compound  case  theory  remark  result
disordered RuO2 layer on Ru(0001), with 3.8 OH per nm² (a model of ruthenium's native oxide), carrying the product of O-H* + MoOCl4 → O-MoOCl3* + HCl  H2 adsorbed, 1.57 nm² surface unit cell  rev-vdW-DF2//r2SCAN+rVV10  not checked against measurements; its electronic state is in doubt; one patch of a glass that a learned potential made  energy change on adsorption of the intact molecule (negative if bound) -0.09 eV
a-HfO2 (6.7 OH/nm²)  reaction InCp → In* + C5H5* (InCp = (cyclopentadienyl)indium), 1.19 nm² supercell, gas pressure 10 Pa  transition-state theory on HSE06-D3(BJ)//r2SCAN+rVV10  r2SCAN+rVV10 missed its lab check on sticking probabilities; one patch of a glass that a learned potential made; with estimated vibrations  log10 k_fwd (k_fwd in s⁻¹, adsorbed reactant) at 250 °C 6.8